First-principles data

Fe3Si (Fm-3m), at 300 K by r2SCAN (remark: metallic, and in good metals electrons carry most of the heat; the lattice part leaves out scattering by electrons, so may be too high) -> electronic thermal conductivity by Wiedemann Franz at 300 K (PBEsol) 28 W/(m K), lattice thermal conductivity 12 W/(m K), isotopically pure lattice thermal conductivity 12 W/(m K), lattice thermal conductivity in 100 nm grains 11 W/(m K), lattice thermal diffusivity 3.7 mm²/s, isochoric heat capacity 3.32 MJ/(m³ K), heat capacity weighted anharmonic linewidth percent of frequency 1.7 [lab value: thermal conductivity 16.9 W/(m K) (293 K)]
AgBaBiTe₃ (P2₁/m, #11) by r2SCAN+rVV10 -> nearest neighbours (Ag–Te) 2.88 Å, nearest neighbours (Bi–Te) 3.09 Å, nearest neighbours (Ba–Te) 3.48 Å
CaPt₂Sc (P4/mmm, #123) by PBEsol with spin–orbit coupling -> plasma energy 6.0 eV, root mean square Fermi speed 0.72 ×10⁶ m/s, states of both spins at Fermi level 0.50 per eV per atom, electron phonon coupling lambda 0.26, transport electron phonon coupling 0.30, phonon energy below which half of the transport coupling lies 8.0 meV
Cu₂O₂SSeY₂ (P4mm, #99) by r2SCAN -> volume 15.8 Å³/atom